Computed values

| Crystal | System | Method | Remark | Transition level below conduction band of Ge (+1/-1) [eV] | Transition level above valence band of amorphous SiO2 (+1/-1) [eV] | Transition level below conduction band of amorphous SiO2 (+1/-1) [eV] |
|---|---|---|---|---|---|---|
| Ge dangling bond back-bonded to two Ge and one O near the SiO2/Ge(001) interface | 0.6 Å from interface 1 on the Ge side | HSE06 hybrid DFT | one site in one model; this method failed its lab check on Si and SiC | 0.58 | 3.47 | 4.00 |